PdRh2Ru (P4/mmm), Cu-for-Ru substitution (CuRu), 1 in 8 by r²SCAN → unit cell dimension a 2.694 angstrom, c-axis length 7.671 angstrom, mean dopant-site bond length (CN = 12) 2.657 angstrom, volume change per atom -0.284 %
Ag6Cu (Immm) by PET-OMat-S (machine-learned potential) → G_H 19.11 GPa, modulus of elasticity (Hill average) 53.57 GPa, ν (Hill average) 0.401, longitudinal sound velocity v_l (polycrystalline) 3.422 km/s, shear sound speed (polycrystalline) 1.389 km/s, Debye temperature from elastic wave velocities 182.0 K
VWNb3C5 (R3m) by r²SCAN → density of states N(E) averaged over approximately E_F ± 0.4 eV 0.449 states/eV per atom
Al2CeGe2 (P-3m1), (11-20) surface plane, 8.5 Å film by GGA-PBEsol → work function φ 3.80 eV
ordered In0.2Ga0.8P (R3m), (11-20) surface plane, 7.8 Å film by HSE → EA 3.84 eV
AlAu4 (I4/m), (101) surface plane, 11.6 Å film by r²SCAN → mean nearest-neighbor separation 2.553 angstrom, height difference between the highest and lowest nuclei in the film 10.16 angstrom, closest atom–atom distance 2.478 angstrom
Hf5ScC6 (C2/m), (010) surface plane, 4.9 Å film by HSE12s → work function φ 3.91 eV
Ni3PtSc4 (R-3m), (11-20) surface plane, 6.7 Å film by HSE12s (remark: doubtful) → density of states N(E) averaged over approximately E_F ± 0.2 eV 0.609 states/eV per atom
MgY2ScC (P4/mmm) by HSE → density of states N(E) averaged over approximately E_F ± 0.4 eV 0.658 states/eV per atom
BaSr4SnS6 (C2/m) by SOGGA → mixing enthalpy with respect to C2/m Ba5SnS6 and C2/m Sr5SnS6 6.508 meV per atom
In2CoZr4Hf2 (Amm2) by GGA-PBEsol → density of states N(E) averaged over approximately E_F ± 0.4 eV 1.062 states/eV per atom, mixing enthalpy with respect to P-62m Zr6CoIn2 and P-62m Hf6CoIn2 17.33 meV per atom
Pt4Fe (R-3m), (10-11) surface plane, 4.7 Å film by MEAM (force field) → surface energy γ 2.02 J/m^2
Co4YBaP4 (P4/mmm), (101) surface plane, 3.5 Å film by PBEsol+SOC → work function φ 4.47 eV
FeYGe2 (R-3m), (11-20) surface plane, 8.0 Å film by GGA-PBEsol (remark: not the ground state; doubtful) → net spin moment 0.15 μB per atom
VWGeSi3 (P4mm), (110) surface, 9.0 Å film by LDA (remark: doubtful: it includes the strain energy of another functional's geometry) → surface energy γ 2.40 J/m^2
In4Mg7Ca3 (P-1), Ba-for-Ca substitution (BaCa) (18-fold site), 1 in 6 by r²SCAN → unit cell dimension a 4.766 angstrom, cell length b 9.054 angstrom, c-axis length 9.593 angstrom, mean dopant-site bond length (CN = 18) 3.869 angstrom, volume change per atom 2.859 %
CsZnI3 (C2/m), (001) surface, 12.3 Å film by MS2 → E_vac − E_VBM 6.03 eV
TiZrMg2O6 (P2_1/c) by TPSSh (remark: doubtful: it includes the strain energy of another functional's geometry) → mixing enthalpy with respect to Pnma MgTiO3 and Pnma MgZrO3 12.48 meV per atom
HgO (mercury(II) oxide) (P3_221), Co-for-Hg substitution (CoHg), 16.7% Co by PBEsol+DMFT → largest lasting magnetic moment of any d shell in the paramagnetic regime 2.867 μB, largest instantaneous d-shell moment m_inst 2.894 μB
NiFe4 (R-3m) by EAM (force field) → cell volume per atom 11.6 Å3/atom
MoScB2 (Amm2) by r²SCAN → density of states N(E) averaged over approximately E_F ± 0.2 eV 0.353 states/eV per atom, mean magnitude of the group velocity on the Fermi surface 4.603 10⁵ m/s
AlKFr2Cl6 (Fm-3m) by GGA-PBEsol → lowest ω_opt(Γ) (< 0 if imaginary) 34.43 cm^-1, average high-frequency dielectric constant 2.882, mean long-wavelength refractive index 1.698, optical birefringence (extraordinary minus ordinary) 0.000
anti-Ruddlesden-Popper Na4OI2, (100) surface plane, 4.6 Å film by HISS (remark: doubtful: it includes the strain energy of another functional's geometry) → surface energy γ 0.26 J/m^2
MgScGa (P-62m), (10-10) surface, 18.1 Å film by HSE → calculated E_g 0.00 eV